formula & space group & method & low-frequency dielectric constant \\
\hline
Li4Al2Ti5Nb4O25 & P1, #1 & DFT-r2SCAN & 32.0 \\